BiSb3Te6 (C2/m), ordered, space group C2/m, 47% unlike pairs by PET-OMat-S (machine-learned potential) -> largest normal-mode wavenumber at the simulation cell's Brillouin-zone center 139.4 cm-1, relative energy E_rel (reference: Imm2 ordering) 6.096 meV atom⁻¹
NaBaAgHfS4 (P-421m) by MACE-MPA-0 (machine-learned potential) -> largest normal-mode wavenumber at the simulation cell's Brillouin-zone center 363.5 cm-1, relative energy E_rel (reference: I-4 ordering) 2.305 meV atom⁻¹
AgSbS2 (Pma2) by MACE-MPA-0+D3(BJ) (machine-learned potential) -> largest normal-mode wavenumber at the simulation cell's Brillouin-zone center 299.0 cm-1
Pu2SOF2 (I222) by SevenNet-l3i5 (machine-learned potential) -> largest normal-mode wavenumber at the simulation cell's Brillouin-zone center 340.5 cm-1, total energy with respect to the P-4m2 configuration with 33% unlike-atom pairs -105.2 meV atom⁻¹
CsRbSnI6 (P42/mmc) by DFT (PBEsol) -> largest normal-mode wavenumber at the simulation cell's Brillouin-zone center 159.1 cm-1, relative energy E_rel (reference: F-43m ordering) -0.243 meV atom⁻¹
Ag2SbGaSe4 (Aem2) by SevenNet-l3i5 (machine-learned potential) -> largest normal-mode wavenumber at the simulation cell's Brillouin-zone center 249.0 cm-1, relative energy E_rel (reference: I-4 ordering) 20.36 meV atom⁻¹
Sr2TiPtO6 (P4/mcc) by MACE-MPA-0 (machine-learned potential) -> largest normal-mode wavenumber at the simulation cell's Brillouin-zone center 731.6 cm-1, relative energy E_rel (reference: I4/m ordering) 37.01 meV atom⁻¹
Ag3BiO4 (Amm2) by MACE-MPA-0 (machine-learned potential) -> largest normal-mode wavenumber at the simulation cell's Brillouin-zone center 422.5 cm-1, relative energy E_rel (reference: I-42m ordering) 38.09 meV atom⁻¹
Mg2TaO3 (C2/m) by MACE-MPA-0 (machine-learned potential) -> largest normal-mode wavenumber at the simulation cell's Brillouin-zone center 600.5 cm-1
VTe (Cmcm) by DFT (PBEsol) -> largest normal-mode wavenumber at the simulation cell's Brillouin-zone center 243.7 cm-1, maximum atom-resolved spin moment 1.853 μB
Hf4CO (Pmmm) by MACE-MPA-0 (machine-learned potential) -> largest normal-mode wavenumber at the simulation cell's Brillouin-zone center 516.1 cm-1, relative energy E_rel (reference: I41md ordering) 3.563 meV atom⁻¹
CmS2 (P21/m), uniaxially strained by -0.8% along [001] by DFT (PBEsol) -> largest normal-mode wavenumber at the simulation cell's Brillouin-zone center 305.1 cm-1, maximum atom-resolved spin moment 6.536 μB, total energy per atom referenced to zero strain 0.547 meV atom⁻¹, longitudinal stress in uniaxial tension (+) or compression (−) -1.119 GPa
SnSiO4 (P321) by MACE-MPA-0+D3(BJ) (machine-learned potential) -> largest normal-mode wavenumber at the simulation cell's Brillouin-zone center 1188 cm-1, relative energy E_rel (reference: P63 ordering) -2.319 meV atom⁻¹
Ag2VGaO4 (C2/m) by MACE-MPA-0 (machine-learned potential) -> largest normal-mode wavenumber at the simulation cell's Brillouin-zone center 603.5 cm-1
NaLuRhSb (P-42m) by DFT (PBEsol) -> largest normal-mode wavenumber at the simulation cell's Brillouin-zone center 277.4 cm-1, relative energy E_rel (reference: F-43m ordering) 143.7 meV atom⁻¹
PbCd3S4 (Cm) by PET-OMAD-S+D3(BJ) (machine-learned potential) -> largest normal-mode wavenumber at the simulation cell's Brillouin-zone center 320.0 cm-1, relative energy E_rel (reference: Pm ordering) -2.811 meV atom⁻¹
Mg2ScWO6 (R3), ordered, space group R3, 12% unlike pairs by PET-OMat-S (machine-learned potential) -> largest normal-mode wavenumber at the simulation cell's Brillouin-zone center 802.4 cm-1, total energy with respect to the R3 configuration with 100% unlike-atom pairs 175.0 meV atom⁻¹
TaPd9Ga2 (I4/mmm), ordered, space group I4/mmm, 67% unlike pairs by PET-OMat-S (machine-learned potential) -> largest normal-mode wavenumber at the simulation cell's Brillouin-zone center 232.8 cm-1, relative energy E_rel (reference: P4/mmm ordering) 33.73 meV atom⁻¹
La4AgZn2Al (C2/m), ordered, space group C2/m by PET-OMAD-S (machine-learned potential) (remark: doubtful: it relaxed to a cell whose proportions differ from the given one's by over 8%) -> largest normal-mode wavenumber at the simulation cell's Brillouin-zone center 219.4 cm-1, relative energy E_rel (reference: R-3m ordering) -6.748 meV atom⁻¹
Li3AsSSe3 (Amm2), ordered, space group Cm, 42% unlike pairs by MACE-MPA-0 (machine-learned potential) (remark: doubtful: it relaxed to a cell whose proportions differ from the given one's by over 8%) -> largest normal-mode wavenumber at the simulation cell's Brillouin-zone center 419.7 cm-1, total energy with respect to the Cm configuration with 50% unlike-atom pairs 128.4 meV atom⁻¹
NaZn2AlSe4 (Aem2) by PET-OMAD-S (machine-learned potential) -> largest normal-mode wavenumber at the simulation cell's Brillouin-zone center 373.9 cm-1, relative energy E_rel (reference: I-42m ordering) 16.87 meV atom⁻¹
CoPt4Ge3 (I4/mmm) by PET-OMat-S (machine-learned potential) -> largest normal-mode wavenumber at the simulation cell's Brillouin-zone center 196.2 cm-1
AlGaB4 (Fmm2) by SevenNet-l3i5 (machine-learned potential) -> largest normal-mode wavenumber at the simulation cell's Brillouin-zone center 925.2 cm-1, relative energy E_rel (reference: Immm ordering) -29.06 meV atom⁻¹
TiIr (Pmma) by MACE-MPA-0 (machine-learned potential) -> largest normal-mode wavenumber at the simulation cell's Brillouin-zone center 264.7 cm-1
Zr2N2O (Cmc21), in the Ti2N2O lattice by DFT (PBEsol) -> largest normal-mode wavenumber at the simulation cell's Brillouin-zone center 889.5 cm-1
ZrCo2Al (Pm-3m) by EAM (force field) -> largest normal-mode wavenumber at the simulation cell's Brillouin-zone center 292.3 cm-1, relative energy E_rel (reference: Fm-3m ordering) -25.60 meV atom⁻¹
Cs2Cu2ZrTe4 (C2) by PET-OMAD-S (machine-learned potential) -> largest normal-mode wavenumber at the simulation cell's Brillouin-zone center 245.4 cm-1, total energy with respect to the C222 configuration with 100% unlike-atom pairs 108.8 meV atom⁻¹
MnO (R-3m), biaxially strained by -2.4% in the (0001) plane by MACE-MPA-0 (machine-learned potential) -> largest normal-mode wavenumber at the simulation cell's Brillouin-zone center 464.0 cm-1
Ca2HfTiO6 (P4/mcc) by MACE-MPA-0+D3(BJ) (machine-learned potential) -> largest normal-mode wavenumber at the simulation cell's Brillouin-zone center 915.2 cm-1, relative energy E_rel (reference: I4/m ordering) 10.63 meV atom⁻¹
BaSrCaFeO6 (P4/nmm) by PET-OMat-S (machine-learned potential) -> largest normal-mode wavenumber at the simulation cell's Brillouin-zone center 646.3 cm-1, relative energy E_rel (reference: F-43m ordering) -5.360 meV atom⁻¹
CeAu4ZnGa (P42/mmc) by PET-OMat-S (machine-learned potential) -> largest normal-mode wavenumber at the simulation cell's Brillouin-zone center 190.3 cm-1, relative energy E_rel (reference: I-4m2 ordering) -1.825 meV atom⁻¹
Re3Al5 (Cmmm) by SevenNet-0 (machine-learned potential) (remark: doubtful: it relaxed to a cell whose proportions differ from the given one's by over 8%) -> largest normal-mode wavenumber at the simulation cell's Brillouin-zone center 385.2 cm-1